When the second transition state in the aqueous cleavage of the Si-O bond of Si(CH2SiH3)(OH)2-OSiH3 (a cluster model of a low-k film or a silane's monolayer) by water (helped by H3PO4) (3 further explicit waters, etchant at 1 mol/L, associative path; at this point: Si-O breaks and H transfer) is calculated with B3LYP-D4/C-PCM, the length of the Si–O bond to the leaving group is 1.977 Å and the magnitude of the unstable-mode frequency is 641 cm⁻¹.

When H2O + Si(OH)₂F-OSiH₃ (SiO₂ cluster model) in water, fourth transition state of Si-O bond cleavage (2 further explicit waters, in pure water, associative path; at this point: Si-O breaks) is calculated with B3LYP-D4/C-PCM, the length of the Si–O bond to the leaving group is 2.182 Å and the magnitude of the unstable-mode frequency is 112 cm⁻¹.

When the transition state of the gas-phase silylation Ir(hfac)(CO)2 + Si2H6 → Ir(SiH3)(CO)2 + SiH3OC(CF3)(CHC(CF3)(O)) (singlet path, step 2 of 2; hfac: hexafluoroacetylacetonate) is calculated with ωB97X-D3(BJ), the Si–O distance (bond formed in the reaction) is 1.85 Å and the Si-O Mayer bond order (bond formed by the reaction) is 0.63.

We ran B3LYP-D4/C-PCM on the first transition state in the aqueous cleavage of the Si-O bond of SiH(SiH3)2-OH (a cluster model of silicon) by water (helped by H3PO4) (3 further explicit waters, etchant at 1 mol/L, associative path; at this point: Si-O forms and H transfer) and found that its length of the Si–O bond to the leaving group is 1.776 Å, its magnitude of the unstable-mode frequency is 366 cm⁻¹, its internuclear distance of the nascent Si–O bond is 2.522 Å and its bond angle between the attacking and departing groups is 168 deg.

When the second intermediate in the aqueous cleavage of the Si-O bond of Si(OH)3-OB(OH)3⁻ (a cluster model of borosilicate glass) by H2F3⁻ (3 further explicit waters, etchant at 1 mol/L, associative path; at this point: adduct) is calculated with B3LYP-D4/C-PCM (remark: continuum solvation is poor at so high a charge), the length of the Si–O bond to the leaving group is 1.967 Å, the silicon–fluorine distance in the new bond is 1.700 Å and the angle between the newly bound group and the leaving group at the reaction center is 175 deg.

We ran B3LYP-D4/C-PCM on the SiF₃-OSiH₃ cluster model of SiO₂ at the fourth transition state of its aqueous Si-O bond cleavage by F⁻ (4 further explicit waters, etchant at 1 mol/L, associative path; at this point: H transfer) and found that its length of the Si–O bond to the leaving group is 1.843 Å and its magnitude of the unstable-mode frequency is 530 cm⁻¹.

We ran B3LYP-D4/C-PCM on the intermediate in the aqueous cleavage of the Si-O bond of Si-OH at a corner of the cage Si4O6, whose other corners bear H (a cluster model of SiO2) by F⁻ (3 further explicit waters, etchant at 1 mol/L, associative path; at this point: adduct) and found that its length of the Si–O bond to the leaving group is 1.673 Å, its silicon–fluorine distance in the new bond is 1.691 Å and its angle between the newly bound group and the leaving group at the reaction center is 87 deg.

When the first transition state in the aqueous cleavage of the Si-O bond of SiF3-OH by H2PO4⁻ (3 further explicit waters, etchant at 1 mol/L, associative path; at this point: Si-O forms) is calculated with B3LYP-D4/C-PCM, the length of the Si–O bond to the leaving group is 1.589 Å, the magnitude of the unstable-mode frequency is 71 cm⁻¹, the internuclear distance of the nascent Si–O bond is 2.580 Å and the bond angle between the attacking and departing groups is 83 deg.

When the second transition state in the aqueous cleavage of the Si-O bond of Si(OH)2-O in the ring Si(OH)2O(SiH2O)4 (a cluster model of SiO2) by water (helped by NH3) (3 further explicit waters, etchant at 1 mol/L, associative path; at this point: Si-O breaks) is calculated with B3LYP-D4/C-PCM, the length of the Si–O bond to the leaving group is 2.269 Å and the magnitude of the unstable-mode frequency is 202 cm⁻¹.

We ran B3LYP-D4/C-PCM on the third transition state in the aqueous cleavage of the Si-O bond of SiF3-OSn(OH)3 (a cluster model of a silicate of Sn) by HF2⁻ (3 further explicit waters, etchant at 1 mol/L, associative path; at this point: Si-O forms and H transfer) and found that its length of the Si–O bond to the leaving group is 1.716 Å, its magnitude of the unstable-mode frequency is 90 cm⁻¹, its internuclear distance of the nascent Si–O bond is 2.932 Å and its bond angle between the attacking and departing groups is 71 deg.